Computed values

ThTe2Br2 (space group C2/m, no. 12); r2SCAN+rVV10 (remark: or more); maximum eigenvalue of the hole effective-mass tensor: 50 mₑ
CrTiH4 (space group P4/mmm, no. 123); DFT (r2SCAN); mass density: 4.13 g/cm3; energy above the convex hull of competing phases: -3 meV/atom; cohesive energy per atom: 3.20 eV per atom; DOS at the Fermi level: 0.24 per eV per atom
Zr2CSe MAX phase; PBEsol with the coupling to phonons; linear specific heat coefficient: 1.60 mJ/(mol K²)
CaOHF (space group P21/m, no. 11); PBE0; calculated lowest direct bandgap: 7.34 eV; mass density: 2.74 g/cm3
GaPt7 (space group Fm-3m, no. 225); anisotropic Eliashberg theory in r2SCAN; Tc within anisotropic Migdal-Eliashberg theory at the r2SCAN level: 1.8 K
ScNb4GaSi3 (space group P21), substrate: sapphire(1-102); DFT (r2SCAN); film strain on (1−102) sapphire in the best-matching simple epitaxial relationship: 5.9 %
CuLaP2 (space group P4/nmm, no. 129); r2SCAN+rVV10; net spin moment: 0.00 μ_B/atom
NbTiS6 (space group Pm, no. 6); rev-vdW-DF2; calculated bandgap: 0.00 eV
Mg4CaSb2Te2 (space group R-3m, no. 166); rev-vdW-DF2; formation energy from the elements: -0.77 eV per atom
KIBrCl (space group C2/m); hybrid DFT (HSE06); calculated lowest direct bandgap: 2.74 eV
AuPd2H2 (space group I4/mmm, no. 139); isotropic Eliashberg theory in PBEsol; superconducting T_c within the isotropic approximation to Eliashberg theory: 11.8 K
Na2Se2 (space group P63/mmc, no. 194); r2SCAN+rVV10; mass density: 3.43 g/cm3; energy above the convex hull of competing phases: -12 meV/atom; cohesive energy per atom: 2.90 eV per atom [expt.: density = 3.35 g/cm³ (Li2O2 type)]
OsW4 (space group I4/m, no. 87); DFT (LDA); TDDFT absorption depth at 30.4 nm: 12.9 nm; TDDFT absorption depth at 58.4 nm: 4.9 nm; reflectivity at 30.4 nm (TDDFT): 0.91 %; reflectivity at 58.4 nm (TDDFT): 45.6 %
elpasolite LaLiCs2Cl6 (space group Fm-3m, no. 225); DFT (PBEsol); net spin moment: 0.00 μ_B/atom
HfGeTe4 (space group Pmn21, no. 31); G₀W₀@r2SCAN (with r2SCAN's spin-orbit coupling added); minimum vertical band gap from one-shot GW with spin-orbit coupling: 1.10 eV; calculated offset of the smallest direct gap above the band gap in G0W0 with SOC: 0.06 eV
SnCsF5 (space group Cm, no. 8); DFT (r2SCAN); net spin moment: 0.00 μ_B/atom
Sn2SrF6 (space group P1, no. 1); a learned potential, on a structure that the potential relaxed and DFT didn't; MLIP-relaxed volume (no DFT relaxation): 16.77 Å³/atom; MLIP formation energy (MLIP-relaxed structure, no DFT relaxation): -3.005 eV per atom; MLP-predicted formation energy with respect to competing phases for a structure relaxed by the MLP only, without DFT: 8 meV/atom
Ga5TlCu2 (space group P4/nmm, no. 129); DFT (r2SCAN); net spin moment: 0.00 μ_B/atom
MgPr2Ge2 (space group P4/mbm, no. 127); DFT (r2SCAN) (remark: 4f moments left out); net spin moment: 0.00 μ_B/atom
OsP3 (space group P21/c, no. 14); DFT (r2SCAN); average volume per atom: 15.3 Å³/atom
half-Heusler RuHfSb; r2SCAN+rVV10; mass density: 10.85 g/cm3; energy above the convex hull of competing phases: 79 meV/atom; cohesive energy per atom: 5.99 eV per atom; DOS at the Fermi level: 1.11 per eV per atom
TcReTa2 (space group P4/mmm, no. 123); DFT (r2SCAN); formation energy from the elements: -0.55 eV per atom
NH4GaBr4 (space group I41/a, no. 88); HSE06+D3; calculated lowest direct bandgap: 4.51 eV; mass density: 3.34 g/cm3
ZrHg2F6 (space group R3, no. 146); G0W0 with spin-orbit coupling; calculated bandgap: 4.54 eV
LaSeF (space group P63/mmc, no. 194); r2SCAN+rVV10; mass density: 6.26 g/cm3; energy above the convex hull of competing phases: -23 meV/atom; cohesive energy per atom: 5.99 eV per atom
SbAsF6 (space group Fdd2, no. 43); DFT (r2SCAN); clamped-ion dielectric permittivity ε(∞): 2.45; lowest optical phonon frequency at Γ: 27 cm⁻¹; highest Γ-point phonon frequency including LO–TO splitting: 701 cm⁻¹; mean infrared-active phonon frequency: 121 cm⁻¹
Be2GeSe4 (space group I-4); r2SCAN+rVV10; net spin moment: 0.00 μ_B/atom
Tl2NiMnO6 (space group R3); hybrid DFT (HSE06); net spin moment: 0.50 μ_B/atom
CsAgO (space group I4/mmm), temperature: 300; Boltzmann equation in PET-MAD, on a structure that the potential relaxed and DFT didn't; MLIP-BTE fraction of phonon thermal conductivity arising from intermode tunneling at 300 K: 13 %; fractional four-phonon scattering rate Γ_4/Γ_tot of heat-carrying phonons at 300 K from the Boltzmann transport equation (BTE) using an ML interatomic potential: 14 %; κ-weighted median phonon MFP (MLIP, BTE, 300 K): 11.7 nm
BaGa12O19 (space group P63mc); DFT (r2SCAN); minimum principal piezoelectric strain coefficient for a field along the polar axis: -0.7 pC/N; max. thickness-shear k²: 1.2 %; largest transverse piezoelectric stress coefficient e31,f of a film clamped in plane: 0.35 C/m²; maximum energy harvesting figure of merit e31,f²/ε: 1.0 GPa
Ca3Li2Ge2Te6 (space group R-3m, no. 166); r2SCAN+rVV10; lowest optical phonon frequency at Γ: 33 cm⁻¹; highest Γ-point phonon frequency including LO–TO splitting: 359 cm⁻¹; mean infrared-active phonon frequency: 40 cm⁻¹
BeLi2Se2 (space group Ibam, no. 72); r2SCAN+rVV10 (remark: without LO-TO splitting); top zone-centre optical mode: 516 cm⁻¹